Calculations on the point defect Ba_La in rhombohedral Na2LaO6I (R-3) (1 of 7 replaced) with HSE06 (remark: doubtful: the k-mesh, or the interpolation on it, may be too coarse) yield a calculated widest gap in the density of states around EF of 4.303 eV.

With HSE06, we obtain for the neutral point defect v_Cs in trigonal CsAu3S2 (P-3m1) (36 atoms per supercell) a calculated widest gap in the density of states around EF of 2.937 eV and a calculated ε(lowest unoccupied) − ε(highest occupied) of 0.000 eV.

With RS-DDH, we obtain for the point defect Ge_Zn in trirutile zinc tantalate (1 of 4 replaced) a calculated widest gap in the density of states around EF of 2.587 eV and a calculated ε(lowest unoccupied) − ε(highest occupied) of 2.587 eV. When undoped ZnTa2O6 (Pbcn) is measured, the band gap is 4.36 eV.

With B1WC, we obtain for the neutral point defect S_i in monoclinic Hg2Zn2S3Se (Cm) (32 atoms per supercell) a calculated widest gap in the density of states around EF of 1.175 eV and a calculated ε(lowest unoccupied) − ε(highest occupied) of 1.175 eV.

Calculations on the neutral point defect C_Si (site 1 of 3) in rhombohedral TiSi5C6 (R3) (48 atoms per supercell) with MN15 yield a calculated widest gap in the density of states around EF of 4.252 eV and a calculated ε(lowest unoccupied) − ε(highest occupied) of 4.252 eV.

Calculations on FrInO2 (I-42d) with PBEsol yield a calculated widest gap in the density of states around EF of 1.673 eV and a calculated ε(lowest unoccupied) − ε(highest occupied) of 1.673 eV.

With CAM-B3LYP, we obtain for the point defect P_N (6-fold site) in orthorhombic CaTiN2 (Pmmn) (1 of 16 replaced) a calculated widest gap in the density of states around EF of 4.439 eV and a calculated ε(lowest unoccupied) − ε(highest occupied) of 4.439 eV.

Calculations on rhombohedral Li4SrAs2 (R-3m) with optB88-vdW yield a calculated widest gap in the density of states around EF of 0.938 eV and a calculated ε(lowest unoccupied) − ε(highest occupied) of 0.938 eV.

With r2SCANh, we obtain for SbS (P-3m1) a calculated widest gap in the density of states around EF of 0.374 eV and a calculated ε(lowest unoccupied) − ε(highest occupied) of 0.374 eV.

Calculations on the neutral point defect v_Se in tetragonal LiAgAl2Se4 (I-4) (32 atoms per supercell) with HSE06 yield a calculated widest gap in the density of states around EF of 3.001 eV and a calculated ε(lowest unoccupied) − ε(highest occupied) of 3.001 eV.

Calculations on the point defect Sb_Mg in tetragonal SrMg2H6 (P4/mmm) (1 of 8 replaced) with HSE06 yield a calculated widest gap in the density of states around EF of 1.902 eV, a calculated ε(lowest unoccupied) − ε(highest occupied) of 1.040 eV, a M_tot per cell of 1 Bohr magnetons and a maximum site-projected spin moment of 0.073 Bohr magnetons.

Calculations on wurtzite magnesium selenide (P63mc) with HSE06 yield a calculated widest gap in the density of states around EF of 3.640 eV and a calculated ε(lowest unoccupied) − ε(highest occupied) of 3.640 eV. Experiment gives MgSe (zinc blende, F-43m) a band gap of 4.05 eV (300 K).